DFT results

cubic Cs₂HfBr₆(111) surface, film thickness 12.4 Å
functional: r2SCAN+rVV10+SOC
VBM depth below vacuum: 6.44 eV

TiCl3 (C2/c), sheet, 2 layers
functional: r2SCAN meta-GGA
VBM depth below vacuum: 5.69 eV

MgHgBeS₃(112̄0) surface (P3m1), film thickness 5.8 Å
functional: GGA-PBEsol
VBM depth below vacuum: 5.85 eV

HPbOI (C2/m), sheet, 3 layers
functional: HISS
VBM depth below vacuum: 6.50 eV

Sr₂NbN₃(001) surface (C2/c), film thickness 6.2 Å
functional: r2SCAN+SOC
VBM depth below vacuum: 3.87 eV

KBH₄(001) surface (P4₂/nmc), film thickness 6.5 Å
functional: HISS
VBM depth below vacuum: 8.10 eV

Sr2CaO3 (P-3m1), (10-10) surface, 6.1 Å film
functional: r2SCAN meta-GGA
VBM depth below vacuum: 3.39 eV

K₂AgAuS₂(010) surface (C2/m), film thickness 9.5 Å
functional: TASK
VBM depth below vacuum: 4.30 eV

MgZnSi₂O₆(001) surface (C2/c), film thickness 5.0 Å
functional: HISS
VBM depth below vacuum: 7.73 eV

Sr₂OTe(010) surface (Cmcm), film thickness 14.6 Å
functional: HISS
VBM depth below vacuum: 2.91 eV

AuAlS₂(110) surface (P2/c), film thickness 12.6 Å
functional: optPBE-vdW
VBM depth below vacuum: 6.14 eV

K2UF6 (P-62m), (10-10) surface, 22.7 Å film
functional: HSE06 hybrid DFT
VBM depth below vacuum: 5.02 eV

beta-InSe, 2D slab, 2L
functional: HSE06@PBE
VBM depth below vacuum: 6.05 eV

MgCN2 (R-3m), (11-20) surface, 6.5 Å film
functional: DFT-LDA
VBM depth below vacuum: 5.93 eV

HfSn₂Se₆ (P3̄1m), 2D slab, 2L
functional: DFT-LDA
VBM depth below vacuum: 6.19 eV

Ga₃AlPSb₃(112̄0) surface (P3m1), film thickness 8.4 Å
functional: HISS+SOC
remark: doubtful: this k-mesh is coarse for a metal
VBM depth below vacuum: 5.29 eV

BaSeS (Cmcm), 2D slab, 2L
functional: optB86b-vdW
VBM depth below vacuum: 4.70 eV

SrHOBr (C2/m), (010) surface, 4.2 Å film
functional: HISS
VBM depth below vacuum: 7.61 eV

TlHF2 (I4/mcm), (100) surface, 14.6 Å film
functional: GGA-PBEsol
VBM depth below vacuum: 6.87 eV

Y₂SSe₂(010) surface (Immm), film thickness 11.2 Å
functional: WC
VBM depth below vacuum: 5.52 eV

Cs2PbCl2Br2 (I4/mmm), (100) surface, 8.4 Å film
functional: r2SCAN meta-GGA
VBM depth below vacuum: 5.53 eV

FrSnAs (P63mc), (10-10) surface, 3.7 Å film
functional: HSE06 hybrid DFT
VBM depth below vacuum: 3.75 eV

GeO₂(100) surface (Pna2₁), film thickness 5.2 Å
functional: WC
VBM depth below vacuum: 8.12 eV

SrPdTe(110) surface (I4₁md), film thickness 14.1 Å
functional: optB88-vdW
VBM depth below vacuum: 3.86 eV